DFT results

Q: What does r2SCAN+SOC give for Ti5Pd3 (space group P4/mmm, No. 123)?
A: The density of states within about 0.4 eV of the Fermi level is 0.865 states/eV per atom.

Task: estimate the r2SCAN+SOC result for neutral C at an interstitial site in TaNi4Cu (space group F-43m, No. 216) (24-atom cell, from the pure elements) (remark: doubtful: it includes the strain energy of another functional's geometry).
Answer: formation energy 2.15 eV